First-principles data

According to r2SCAN+rVV10, Im-3m Na(100) on I4/mmm In(101), fit 4 has an ideal work of separation (W<sub>sep</sub>) of 0.729 J/m², a shortest interfacial contact distance of 3.11 Å and a contact potential V<sub>c</sub> of -1.35 eV.
According to r2SCAN+rVV10, Fm-3m Co(100) on Fm-3m MnSe(100) has a shortest interfacial contact distance of 2.44 Å and an interface dipole potential of 0.527 eV.
At the r2SCAN+rVV10 level, the ZnIn<sub>2</sub>Se<sub>4</sub> (100)/CaZrO<sub>3</sub> (010) interface shows an ideal work of separation (W<sub>sep</sub>) of 0.343 J/m², a shortest interfacial contact distance of 2.75 Å and an interface dipole potential of 0.675 eV.
At the r2SCAN+rVV10 with HSE06 band edges level, P-4m2 CdZnTe2(100) [zincblende (110)] on P-43m Cu3VSe4(110) shows a valence band offset of CdZnTe<sub>2</sub> with respect to Cu<sub>3</sub>VSe<sub>4</sub> of 0.0151 eV and a conduction band offset of CdZnTe<sub>2</sub> with respect to Cu<sub>3</sub>VSe<sub>4</sub> of -0.152 eV.
At the r2SCAN+rVV10 with HSE06 band edges level, PdP<sub>2</sub>O<sub>6</sub> (210) deposited on tetragonal BaTiO<sub>3</sub> (100) shows a valence band offset of PdP<sub>2</sub>O<sub>6</sub> with respect to BaTiO<sub>3</sub> of -0.873 eV and a conduction band offset of PdP<sub>2</sub>O<sub>6</sub> with respect to BaTiO<sub>3</sub> of -0.205 eV.
According to r2SCAN+rVV10 with HSE06 band edges, the 2D heterostructure InOCl/PtSe<sub>2</sub> has a conduction band offset of InOCl with respect to PtSe<sub>2</sub> of -0.327 eV.
At the r2SCAN+rVV10 with HSE06 band edges level, a Mo<sub>2</sub>GaC (10-10)/MgF<sub>2</sub> (110) stack (remark: this method failed a lab check: a barrier's change between two metals on one substrate) shows an electron injection barrier of 2.06 eV and a hole injection barrier of 7.57 eV.
At the r2SCAN+rVV10 with HSE06 band edges level, single-layer ZrNCl contacted by HfTe<sub>2</sub> (remark: this method failed a lab check: a barrier's change between two contacts, against spectra) shows an electron injection barrier of 0.371 eV and a hole injection barrier of 2.51 eV.
According to r2SCAN+rVV10, P63/mmc Ti3SiC2(0001) on P-43m Cu3VS4(110) has a shortest interfacial contact distance of 2.44 Å and an interface dipole potential of -0.662 eV.
At the r2SCAN+rVV10 level, P-3m1 Mg3Sb2(0001) on F-43m GaAs(111)B, fit 2 shows an ideal work of separation (W<sub>sep</sub>) of 1.21 J/m², a shortest interfacial contact distance of 2.60 Å and an interface dipole potential of -1.23 eV.
At the r²SCAN level, monoclinic TaNbO<sub>2</sub>N<sub>2</sub> in No. 4 shows a magnetic moment of 0.00 Bohr magnetons per atom.
According to r2SCAN+D4, BiGeTe3 in P-31m has a misfit strain for the best simple symmetry-preserving match to MoS<sub>2</sub>(0001) of 13.89 %.
At the r2SCAN+rVV10 level, P41212 SiO2(101) on P-3m1 BaMg2Sb2(0001) shows an ideal work of separation (W<sub>sep</sub>) of 1.99 J/m², a shortest interfacial contact distance of 1.95 Å and an interface dipole potential of 2.42 eV.
According to HSE06 + SOC, InAs/In0.8125Al0.1875As on In0.8125Al0.1875As(001) has a conduction band offset of In<sub>0.8125</sub>Al<sub>0.1875</sub>As with respect to InAs of 0.251 eV, a valence band offset of InAs with respect to In<sub>0.8125</sub>Al<sub>0.1875</sub>As of 0.153 eV, a theoretical bandgap of InAs of 0.313 eV and a theoretical bandgap of In<sub>0.8125</sub>Al<sub>0.1875</sub>As of 0.717 eV.
At the r2SCAN+rVV10 with HSE06 band edges level, I4/mmm Cs2HgO2(001) on F-43m InAs(110), fit 3 shows a valence band offset of Cs<sub>2</sub>HgO<sub>2</sub> with respect to InAs of 0.404 eV and a conduction band offset of Cs<sub>2</sub>HgO<sub>2</sub> with respect to InAs of 3.52 eV.
At the r²SCAN level, tetragonal PrOs<sub>2</sub>Si<sub>2</sub> in No. 139 shows a bulk modulus K of 150 GPa.